DFT results

According to DFT-PBEsol, ordered Ge0.25Si0.75O2 (P3) has a lattice constant a of 5.067 Å, a lattice constant c of 8.756 Å, a density of 2.430 g/cm³, a mean distance to the nearest neighbour of 1.626 Å, a shortest distance from O to its first shell of neighbours of 1.608 Å and a longest distance from O to its first shell of neighbours of 1.740 Å.
At the PBE+D3(BJ) level, In2PBr (Pmn2_1) shows a lattice constant a of 3.857 Å, a lattice constant b of 11.20 Å, a lattice constant c of 5.477 Å, a density of 4.782 g/cm³, a mean distance to the nearest neighbour of 2.665 Å and a shortest distance from Br to its first shell of neighbours of 2.759 Å.
According to DFT-PBEsol, Pt8Bi2Te (P4/mmm) (under 3 GPa) has a lattice constant a of 3.953 Å, a lattice constant c of 12.52 Å, a density of 17.88 g/cm³, a mean distance to the nearest neighbour of 2.765 Å, a shortest distance from Te to its first shell of neighbours of 2.720 Å and a longest distance from Te to its first shell of neighbours of 2.720 Å.
According to DFT-PBEsol, Hg4S2TeSe (P-4m2) (ε_biax = +3.6% in the (110) plane) has a lattice constant a of 4.294 Å, a lattice constant c of 25.23 Å, a density of 7.695 g/cm³, a mean distance to the nearest neighbour of 2.629 Å, a shortest distance from Te to its first shell of neighbours of 2.803 Å and a longest distance from Te to its first shell of neighbours of 2.807 Å.
According to rev-vdW-DF2, Ge2As2Te5 (P-3m1) (+1% uniaxial deformation along [11-20]) has a lattice constant a of 4.154 Å, a lattice constant c of 16.61 Å, a density of 6.206 g/cm³, a mean distance to the nearest neighbour of 2.915 Å, a shortest distance from Ge to its first shell of neighbours of 2.957 Å and a longest distance from Ge to its first shell of neighbours of 2.990 Å. In experiments on unstrained Ge2As2Te5 (trigonal, P-3m1), a = 4.084, c = 17.01 Å and the density is 6.3 g/cm³ (X-ray density).
At the DFT-PBEsol level, ordered Ge0.25Si0.75C (Pm) shows a lattice constant a of 6.306 Å, a lattice constant b of 2.728 Å, a lattice constant c of 6.885 Å, a density of 2.910 g/cm³, a mean distance to the nearest neighbour of 1.777 Å and a β of the conventional cell of 99.22 °.
According to DFT-PBE, PbCdS2 (P3m1) (under 1 GPa) has a lattice constant a of 4.219 Å, a lattice constant c of 7.773 Å, a density of 5.318 g/cm³, a mean distance to the nearest neighbour of 2.622 Å, a shortest distance from Pb to its first shell of neighbours of 2.773 Å and a longest distance from Pb to its first shell of neighbours of 3.076 Å.
According to DFT-PBEsol, Sc2Fe17C3 (R-3m) (+2.4% uniaxial deformation along [0001]) has a lattice constant a of 8.254 Å, a lattice constant c of 12.58 Å, a density of 7.219 g/cm³, a mean distance to the nearest neighbour of 2.026 Å, a shortest distance from Fe to its first shell of neighbours of 1.815 Å and a longest distance from Fe to its first shell of neighbours of 2.998 Å.
According to DFT-PBE, Pr2Ni12P7 (P-6) has a lattice constant a of 9.095 Å and a lattice constant c of 3.757 Å.
At the DFT-PBEsol level, Al shows a lattice constant a of 4.015 Å, a density of 2.770 g/cm³, a mean distance to the nearest neighbour of 2.839 Å, a shortest distance from Al to its first shell of neighbours of 2.839 Å and a longest distance from Al to its first shell of neighbours of 2.839 Å. Measurements on it find a = 4.04 Å (fcc, 298 K) and a density of 2.699 g/cm³ (99.996% Al).
At the DFT-PBEsol level, AuAg2Sn2 (Aea2) shows a lattice constant a of 7.289 Å, a lattice constant b of 6.202 Å, a lattice constant c of 9.430 Å, a density of 10.13 g/cm³ and a mean distance to the nearest neighbour of 2.762 Å.
At the DFT-PBE level, NaTi2O3 (P-3m1) (-3.6% uniaxial deformation along [11-20]) shows a lattice constant a of 3.063 Å, a lattice constant c of 7.863 Å, a density of 4.450 g/cm³, a mean distance to the nearest neighbour of 2.129 Å, a shortest distance from Ti to its first shell of neighbours of 2.077 Å and a longest distance from Ti to its first shell of neighbours of 2.117 Å.